Calculated properties

1. C, sheet: revPBE+D3(BJ) (remark: doubtful) work function 4.14 eV
2. orthorhombic NbMo (100) surface in Cmmm, 6.5 Å thin film: GGA-PBE work function 3.75 eV
3. TiFe in Pm-3m, (110) surface, 8.2 Å film: r2SCAN meta-GGA (remark: doubtful) work function 4.57 eV
4. Sc3In, (111) film, about 8 Å thick, with Al for the outermost In: GGA-PBEsol work function 3.75 eV
5. L10 NiCu (101) surface, 10.0 Å thin film: DFT-LDA work function 5.38 eV
6. hexagonal Cu3Ga (0001) surface in P63/mmc, 4.3 Å thin film: PW91 work function 4.52 eV
7. hexagonal Mn3Ir (0001) surface in P63/mmc, 5.9 Å thin film: GGA-PBE (remark: doubtful) work function 4.84 eV
8. monoclinic MnFe6 (100) surface in C2/m, 10.1 Å thin film: r2SCAN meta-GGA (remark: doubtful) work function 4.39 eV
9. tetragonal CoCu3 (110) surface in P4/mmm, 7.0 Å thin film: RPBE work function 4.32 eV
10. FeCl2 in R-3m, sheet, 2 layers: GGA-PBE work function 5.11 eV
11. PdSn, (100)-oriented film, approximately 9 Å thick, with Ge on the outermost Sn sites: PW91 work function 4.55 eV
12. orthorhombic BaSrSi4 (110) surface in C2221, 13.3 Å thin film: GGA-PBE work function 3.42 eV